{"compound": "Ac₂Mn₂O₃Se₂", "space_group": "I4/mmm", "method": "r2SCAN", "density-of-states mass of conduction electrons [m_0]": 1.2, "NC (300 K) [per cm³]": 3.4e+19, "CB1–CB2 separation within the CBM spin channel [eV]": 0.00, "effective mass of a hole (m*h) [m_0]": 2.6, "hole DOS mass mdh [m_0]": 6.5, "NV (300 K) [per cm³]": 4.2e+20}
{"compound": "NaIrF₅", "space_group": "C2/c", "method": "r2SCAN", "density-of-states mass of conduction electrons [m_0]": 22, "NC (300 K) [per cm³]": 2.6e+21, "CB1–CB2 separation within the CBM spin channel [eV]": 0.78, "effective mass of a hole (m*h) [m_0]": 5.8, "hole DOS mass mdh [m_0]": 16, "NV (300 K) [per cm³]": 1.5e+21}
{"compound": "TlEuCl₃", "space_group": "Cmcm", "method": "r2SCAN+rVV10", "density-of-states mass of conduction electrons [m_0]": 0.31, "NC (300 K) [per cm³]": 4.4e+18, "CB1–CB2 separation within the CBM spin channel [eV]": 0.71, "energy offset to the CBM of the other spin channel [eV]": 0.20, "effective mass of a hole (m*h) [m_0]": 26, "hole DOS mass mdh [m_0]": 23}
{"compound": "FrIBr₂", "space_group": "R3̄m", "method": "r2SCAN+rVV10", "density-of-states mass of conduction electrons [m_0]": 2.1, "NC (300 K) [per cm³]": 7.6e+19, "energy difference between the first and second conduction bands [eV]": 3.23, "effective mass of a hole (m*h) [m_0]": 1.6, "hole DOS mass mdh [m_0]": 4.0, "NV (300 K) [per cm³]": 2e+20}
{"compound": "PbCPH6Br3", "space_group": "Pm", "method": "r2SCAN+rVV10", "density-of-states mass of conduction electrons [m_0]": 0.48, "NC (300 K) [per cm³]": 8.5e+18, "energy difference between the first and second conduction bands [eV]": 0.03, "effective mass of a hole (m*h) [m_0]": 0.24, "hole DOS mass mdh [m_0]": 0.23, "NV (300 K) [per cm³]": 2.8e+18}
{"compound": "Cs₂KNaSe₂", "space_group": "Ibam", "method": "r2SCAN+rVV10", "density-of-states mass of conduction electrons [m_0]": 0.28, "NC (300 K) [per cm³]": 3.7e+18, "energy difference between the first and second conduction bands [eV]": 0.31, "effective mass of a hole (m*h) [m_0]": 3.1, "hole DOS mass mdh [m_0]": 5.9, "NV (300 K) [per cm³]": 3.6e+20}
{"compound": "TiRuTe", "space_group": "F4̄3m", "method": "r2SCAN", "density-of-states mass of conduction electrons [m_0]": 1.4, "NC (300 K) [per cm³]": 4.2e+19, "energy difference between the first and second conduction bands [eV]": 0.67, "effective mass of a hole (m*h) [m_0]": 0.85, "hole DOS mass mdh [m_0]": 3.0, "NV (300 K) [per cm³]": 1.3e+20}
{"compound": "scheelite-type CsRuO₄", "space_group": "I4₁/a", "method": "r2SCAN", "density-of-states mass of conduction electrons [m_0]": 5.0, "NC (300 K) [per cm³]": 2.8e+20, "CB1–CB2 separation within the CBM spin channel [eV]": 0.03, "effective mass of a hole (m*h) [m_0]": 39, "hole DOS mass mdh [m_0]": 23, "NV (300 K) [per cm³]": 2.8e+21}
{"compound": "C₁₄H₁₄O₄", "space_group": "P1̄", "method": "r2SCAN+rVV10", "density-of-states mass of conduction electrons [m_0]": 7.9, "NC (300 K) [per cm³]": 5.5e+20, "energy difference between the first and second conduction bands [eV]": 0.06, "effective mass of a hole (m*h) [m_0]": 5.8, "hole DOS mass mdh [m_0]": 5.9, "NV (300 K) [per cm³]": 3.6e+20}
{"compound": "K3Ta(O2)4", "space_group": "I-42m", "method": "r2SCAN", "density-of-states mass of conduction electrons [m_0]": 2.9, "NC (300 K) [per cm³]": 1.2e+20, "energy difference between the first and second conduction bands [eV]": 0.08, "effective mass of a hole (m*h) [m_0]": 5.4, "hole DOS mass mdh [m_0]": 7.7, "NV (300 K) [per cm³]": 5.3e+20}
{"compound": "antifluorite K₂ReBr₆", "method": "r2SCAN+rVV10", "density-of-states mass of conduction electrons [m_0]": 2.3, "NC (300 K) [per cm³]": 8.8e+19, "CB1–CB2 separation within the CBM spin channel [eV]": 0.19, "effective mass of a hole (m*h) [m_0]": 1.7, "hole DOS mass mdh [m_0]": 2.8, "NV (300 K) [per cm³]": 1.2e+20}
{"compound": "La2SiBr2", "space_group": "P-3m1", "method": "r2SCAN+rVV10", "density-of-states mass of conduction electrons [m_0]": 1.1, "NC (300 K) [per cm³]": 3.1e+19, "energy difference between the first and second conduction bands [eV]": 1.81, "effective mass of a hole (m*h) [m_0]": 1.7, "hole DOS mass mdh [m_0]": 5.7, "NV (300 K) [per cm³]": 3.4e+20}
{"compound": "WMoTeSe₃", "space_group": "P6̄m2", "method": "r2SCAN+rVV10", "density-of-states mass of conduction electrons [m_0]": 1.3, "NC (300 K) [per cm³]": 3.9e+19, "energy difference between the first and second conduction bands [eV]": 0.27, "effective mass of a hole (m*h) [m_0]": 0.94, "hole DOS mass mdh [m_0]": 2.4, "NV (300 K) [per cm³]": 9.4e+19}
{"compound": "Na3SmMn3O3(AsO4)3", "space_group": "P63/m", "method": "r2SCAN+U", "density-of-states mass of conduction electrons [m_0]": 3.8, "NC (300 K) [per cm³]": 1.8e+20, "CB1–CB2 separation within the CBM spin channel [eV]": 0.00, "energy offset to the CBM of the other spin channel [eV]": 1.47, "effective mass of a hole (m*h) [m_0]": 5.6, "hole DOS mass mdh [m_0]": 4.8}
{"compound": "C₁₂H₂₈O₄P₂PtS₄", "space_group": "P1̄", "method": "r2SCAN+rVV10", "density-of-states mass of conduction electrons [m_0]": 9.3, "NC (300 K) [per cm³]": 7.1e+20, "energy difference between the first and second conduction bands [eV]": 0.99, "effective mass of a hole (m*h) [m_0]": 13, "hole DOS mass mdh [m_0]": 11, "NV (300 K) [per cm³]": 9.7e+20}
{"compound": "Sr₃CuNb₂O₉", "space_group": "C2/m", "method": "r2SCAN", "density-of-states mass of conduction electrons [m_0]": 5.5, "NC (300 K) [per cm³]": 3.3e+20, "CB1–CB2 separation within the CBM spin channel [eV]": 0.98, "effective mass of a hole (m*h) [m_0]": 1.7, "hole DOS mass mdh [m_0]": 4.4, "NV (300 K) [per cm³]": 2.3e+20}